Calculated properties

[SevenNet-0 (machine-learned potential)] Mg3RhPt2 [P-3m1]: elastic constant C44 = 20.46 GPa, Poisson's ratio (Hill average) = 0.420, longitudinal speed of sound in a polycrystal = 3.835 km/s, transverse speed of sound in a polycrystal = 1.427 km/s, elastic Debye temperature = 193.0 K
[HSE06+D3(BJ)] 1T-TiS2, iodine substituting for sulfur (I(S)), 1 out of 18: theoretical widest gap near the Fermi level = 0.777 eV, theoretical gap between filled and empty levels = 0.000 eV; vs expt.: undoped TiS2 (P-3m1): band gap 0.2 eV (approximate, degenerate semiconductor)
[HISS] Zr6Bi2As [P31m], phosphorus substituting for bismuth (P(Bi)), 1 out of 6: density of states within about 0.4 eV of the Fermi level = 0.552 states/eV per atom
[r2SCAN meta-GGA] Y2PtAl6Ge4 [R-3m], neutral platinum antisite on the germanium site (Pt(Ge)) (7-fold site), 52-atom host supercell: density of states within about 0.4 eV of the Fermi level = 0.232 states/eV per atom
[r2SCAN meta-GGA] NbMoO5 [P4/nmm]: formation energy = -2.5 eV/atom
[r2SCAN meta-GGA] Ba2GaSe(0 0 1) surface [Cmcm], 9.1-Å-thick slab: density of states within about 0.2 eV of the Fermi level = 0.345 states/eV per atom
[vdW-DF3-opt1] CuBi, two-dimensional crystal: work function = 4.0 eV
[r2SCAN meta-GGA] Na2ThAg2Se4 [C2/m], (001) surface, 13.9 Å film: ionization energy = 4.0 eV
[HSE06 hybrid DFT] Pt6AgSn [P4/mmm], Li substituting for Ag, 1 in 4: substitution energy = -1.8 eV
[PET-OMat-S (machine-learned potential)] BaFeNiP2 [Imm2], europium substituting for barium (Eu(Ba)), 1 out of 6: substitution energy = 0.1 eV
[r2SCAN meta-GGA] TiIrAl2, (100)-cut slab, around 8 Å in thickness: density of states within about 0.2 eV of the Fermi level = 0.443 states/eV per atom
[v2-sregTM] ordered ScTe0.5S0.5(11-20) surface [R3m], 5.6-Å-thick slab: work function = 3.6 eV